RPBE ΔSCF on r2SCAN+rVV10 geometries run on pristine RuAl (110) facet, surface Ru atom (bonded to 6 Al and 4 Ru, and to N of the adsorbate; 0.1 Å above the adsorbate-free surface's top heavy atom; one of 2 alike) beside intact adsorbed benzotriazole, surface coverage 1.00 nm⁻² (remark: its lab check passed, but had no case like this) finished: Ru 3d5/2 CLS relative to the substrate component = 0.15 eV